ZnTe, doped with 10^17 cm⁻³ As, grown at 1000 °C with anion share 0.5; our DFT code (r²SCAN); log10 of the holes per cm³: 18.58; acceptor level: 0.0447 eV; log10 of the solubility per cm³: 20.23; supersaturation: -1.22 eV
SnO2–GeO2 alloy (45% GeO2) doped with Ga to 10^15.3 cm⁻³, grown at 1000 °C, anion share 0.8 and a hydrogen partial pressure of 10^0 bar, with a post-growth anneal at 900 °C; our DFT code (r²SCAN) (remark: hydrogen from H2 or its compound with the anion, whichever gives it the lower chemical potential); Fermi level at 300 K: 0.258 eV; acceptor level: 0.131 eV; log10 of the solubility per cm³: 19.07; supersaturation: -1.38 eV
BaCuSb in P63/mmc; DFT-PBE; volume: 30 Å³/atom
Cl4InKTl2 in Imm2; r²SCAN+rVV10; calculated band gap: 1.6 eV
+1%-strained NC–Si(O)–O–Si–H dimer structure; r²SCAN ΔSCF with a full core hole; Si 2p shift of the right atom: 1.06 eV
Ag2Br6Hf (10-17) in R-3; r²SCAN+D4; surface energy: 0.1 J/m2
ClHSc2 in P3m1; DFT-r2SCAN; density: 3.24 g/cm³; energy above competing phases: 121 meV/atom; cohesive energy: 3.97 eV/atom; states at Fermi level: 0.26 per eV per atom
O6Ra3RhSc (1 0 0) in C2/m; DFT-r2SCAN; ionization potential: 2.6 eV
L21 Pt2ScSn; DFT-r2SCAN; formation energy: -0.9 eV/atom
Hf15NbNi16Sn16 in I-43m; DFT-r2SCAN; magnetic moment: 0.0 μB/atom
I6K5O18Tl in P3; DFT-r2SCAN; volume: 18 Å³/atom
MoTe2: monolayer MoTe2 with 1 N, 1 O and 1 H added, and 1 Mo removed, structure 8be3e7; our DFT code (PBEsol); energy from the start: 0.12 eV
Ta2SiB2 in Cmmm, no spin; r²SCAN+rVV10; density: 11.96 g/cm³; cohesive energy: 7.28 eV/atom; states at Fermi level: 0.41 per eV per atom
antifluorite Mg2Pb (3 1 1); DFT-PBE; work function: 4.0 eV
GaHSnSr in P3m1; a learned potential, on slabs that it relaxed and DFT didn't; mean surface energy of the equilibrium shape, from slabs that a learned potential relaxed and DFT didn't: 0.86 J/m²; share of the equilibrium shape on its main form of face, from slabs that a learned potential relaxed and DFT didn't: 33 %; flatness of the equilibrium shape, from slabs that a learned potential relaxed and DFT didn't: 1.06; elongation of the equilibrium shape, from slabs that a learned potential relaxed and DFT didn't: 1; sphericity of the equilibrium shape, from slabs that a learned potential relaxed and DFT didn't: 0.96
Se in Al48N48 at −1% strain; our DFT code (r²SCAN, Freysoldt); (+/−) depth: 0.190 eV; optical ionisation energy: 0.717 eV
N2Re4RuTi in P-6m2; DFT-PBEsol; density: 16.11 g/cm³; states at Fermi level: 0.50 per eV per atom
CsCuH2O2 in P21/c; r²SCAN+rVV10; volume: 16 Å³/atom
BAs with 15% BP, doped with 10^18.82 cm⁻³ Be, grown at 900 °C with anion share 0.33; VASP (PBEsol); log10 of the holes per cm³: 18.82; log10 of the solubility per cm³: 19.80; supersaturation: -0.412 eV
AsSeTh in P4/nmm; r²SCAN+rVV10; volume: 24 Å³/atom
BaNiO5Tm2 in P4/mbm; DFT-HSE06 (remark: 4f levels left out); calculated least direct gap: 4.44 eV
BaPPt (2 1 0) in P213; DFT-r2SCAN; surface energy: 0.7 J/m2
LuOs2Ta in Fm-3m; DFT-r2SCAN; volume: 17 Å³/atom
Ce2Hf4W9Re3 in P-3m1, (0001) surface; DFT-PBE; work function: 2.6 eV
Bi4O9Sm2 in Ibam, without spin polarization; DFT-r2SCAN (remark: 4f levels left out); calculated least direct gap: 2.24 eV
As4PaU in P21/m; DFT-r2SCAN; formation energy: -0.9 eV/atom
HfZr2 (11-20) in P6/mmm; DFT-r2SCAN; work function: 4.2 eV
antifluorite Li2S in Fm-3m; DFT-r2SCAN; mean surface energy of the equilibrium shape: 0.39 J/m²; share of the equilibrium shape on its main form of face: 100 %; flatness of the equilibrium shape: 1; elongation of the equilibrium shape: 1; sphericity of the equilibrium shape: 0.85; formation energy of a 5 nm particle: -1.458 eV per atom
F7PbSc in Imma; DFT-r2SCAN; magnetic moment: 0.0 μB/atom
AsCl2Hg2 in C2/m, ion: Cl, by: vacancy; the learned potential PET-MAD (on structures that it relaxed and DFT didn't); migration barrier for Cl by vacancies, by a learned potential: 0.04 eV
AlSb, doped with 10^20.4 cm⁻³ Be, grown at 850 °C with anion share 0.65; HSE (33% exact exchange) with PBEsol spin-orbit shift; acceptor level: 0.0299 eV
Ba2SSe2 in Cc; r²SCAN+rVV10; magnetic moment: 0.0 μB/atom